Computed values

Crystal	Space group	System	Theory	Remark	Result
RuNi3Al4	No. 65	Au substitutional on Ru, 1 out of 4	DFT (PBEsol)	-	substitution energy 1.0 eV
NbMoSe2Te2	No. 8	-	rev-vdW-DF2	-	mean atomic volume 23 Å3/atom
Ni3Pd3C2	No. 5	-	AM05	doubtful: it includes the strain energy of another functional's geometry	formation enthalpy 0.1 eV atom⁻¹
CuZnP2O7	C2	-	DFT-LDA	doubtful	maximum atom-resolved spin moment 0.000 Bohr magnetons
Pt3In4	No. 166	neutral Pt self-interstitial, 28-atom simulation cell, In-rich chemical potentials	rev-vdW-DF2	doubtful: it includes the strain energy of another functional's geometry	E_f 1.2 eV
Sn2OFBr	No. 67	(110) face, film thickness 7.7 Å	HSE06 hybrid DFT	-	calculated bandgap energy 2.6 eV
ScZrS	No. 129	(100) face, film thickness 7.2 Å	DFT (PBEsol)	-	DOS near E_F (about ±0.2 eV) 1.238 states/eV per atom
Ga8P3As5	R3m	-	r2SCAN meta-GGA	-	a 3.950 angstrom; lattice parameter c 77.44 angstrom